We ran PBEsol ΔSCF on r2SCAN+rVV10 geometries on a Ru atom (bonded to 6 C, and to 2 Al and 2 Ru of the surface) of intact adsorbed (2,4-dimethylpentadienyl)(ethylcyclopentadienyl)ruthenium on bare RuAl(110) (coverage 1.00 per nm²) (remark: not checked against measurements; partly dissociated, with a bond stretched by over 18%; less sure for a transition metal in a compound) and found that its core-level Ru 3d5/2 binding-energy shift (relative to Ru bonded to 10 C in gaseous Ru(EtCp)(dmpd), after adding the adsorbate-free surface's work function) is -1.21 eV.